When NiSr2H4 [Pnma] is calculated with r2SCAN meta-GGA, the calculated E_gap is 1.62 eV. We ran r2SCAN meta-GGA on V3Ti2C5 [C2/m] and found that its calculated E_gap is 0.00 eV. We ran HSE06 hybrid DFT on GaCdAsS [Pmn2_1] and found that its calculated E_gap is 1.56 eV. When NO2F [Cmcm] is calculated with HSE06 hybrid DFT, the calculated E_gap is 6.46 eV. We ran HSE06 hybrid DFT on Be3Zn4Si3O13 [P-43n] and found that its calculated E_gap is 5.16 eV. We ran r2SCAN+rVV10 on Sn13Te10S3 [R3] and found that its calculated E_gap is 0.29 eV. We ran r2SCAN+rVV10 on NbPTe [Immm] and found that its calculated E_gap is 0.00 eV. We ran HSE06 hybrid DFT on ZnCu2SiSeS3 [Cm] and found that its calculated E_gap is 2.26 eV. When RhGa2ScO6 [P-3m1] is calculated with G0W0 with spin-orbit coupling, the calculated E_gap is 3.11 eV. When NOF3 [P63mc] is calculated with HSE06 hybrid DFT, the calculated E_gap is 7.59 eV. When Be3As2 [Ia-3] is calculated with HSE06 hybrid DFT, the calculated E_gap is 1.26 eV. We ran HSE06 hybrid DFT on PbAg4Li2Br8 [C2/m] and found that its calculated E_gap is 2.52 eV.